DFT results

crystal; case; theory; remark; barrier height from the adsorbed reactant to the transition state [eV]; E_TS − E(gas-phase reactant) [eV]
reaction Ir(Me-amd)(CO)2* → Ir(CO)2* + Me-amd* on Ir(111) precovered with 7.4 O per nm²; 1.61 nm² cell, Me-amd: N,N'-dimethylacetamidinate; r2SCAN+rVV10//rev-vdW-DF2; "the same calculation in rev-vdW-DF2 missed its lab check on clean surfaces' barriers; DFT didn't follow the whole path"; 1.02; -1.98
dissociation of adsorbed CH3CH(CH3)OH into adsorbed CH3CH(CH3)O and H on CO-precovered Mo(110) (10.7 CO per nm²); 1.12 nm² cell; optB88-vdW//rev-vdW-DF2; the same calculation in rev-vdW-DF2 missed its lab check on clean surfaces' barriers; 1.01; 0.65